Simulation summary

Calculations on the reaction BC* → B* + C* on Al/Ni-terminated NiAl(110) with optB88-vdW//rev-vdW-DF2 (remark: the same calculation in rev-vdW-DF2 missed its lab check; the saddle has no imaginary mode on a rigid slab) yield an activation barrier from the adsorbed reactant of 1.27 eV.
With rev-vdW-DF2, we obtain for the reaction P2* → 2 P* on Si-terminated C54-TiSi2(111) (remark: this method missed its lab check) an activation barrier from the adsorbed reactant of 0.39 eV.
With rev-vdW-DF2, we obtain for *HCO → *CH + *O over Ru(10-15) (remark: this method missed its lab check) an activation barrier from the adsorbed reactant of 0.48 eV.
Calculations on SiF3CH3(a) → CH3(a) + SiF3(a) on the tungsten (110) surface with RPBE//rev-vdW-DF2 (remark: DFT didn't follow the whole path; the reactant is unbound in this method, so this means little) yield an activation barrier from the adsorbed reactant of 1.01 eV.
Calculations on the reaction SiFCH3* → SiCH3* + F* on Si-terminated PtSi(011) (axes b < a < c) with r2SCAN+rVV10//rev-vdW-DF2 (remark: the same calculation in rev-vdW-DF2 missed its lab check) yield an activation barrier from the adsorbed reactant of 0.51 eV.
With r2SCAN+rVV10//rev-vdW-DF2, we obtain for O2(ads) → 2 O(ads) on Rh(111) with 9.9 preadsorbed O atoms per nm² (A = 1.01 nm²) (remark: the same calculation in rev-vdW-DF2 missed its lab check on clean surfaces' barriers; the layer rearranges into a higher form than its reference, and a lower one may exist; the search may have missed a lower arrangement of the layer; the slab's lower magnetic state isn't used) an activation barrier from the adsorbed reactant of 0.62 eV, a reverse activation barrier from the separately adsorbed products of 2.29 eV and an energy of the transition state less that on the clean surface, both relative to the gas of 1.89 eV.
With optB88-vdW//rev-vdW-DF2, we obtain for the reaction Ir(EtCp)(cod)* → Ir(cod)* + (EtCp)* on Ir(211) (cod: 1,5-cyclooctadiene) (remark: the same calculation in rev-vdW-DF2 missed its lab check) an activation barrier from the adsorbed reactant of 0.53 eV and an energy of the transition state relative to the gas-phase reactant of -3.63 eV.
With rev-vdW-DF2, we obtain for the reaction HCOOH* → HCO* + OH* on Co(0001) (remark: this method missed its lab check; the barrier may be far too high, as the path may not begin at the reactant's lowest pose) an activation barrier from the adsorbed reactant of 0.64 eV and an energy of the transition state relative to the gas-phase reactant of -0.01 eV.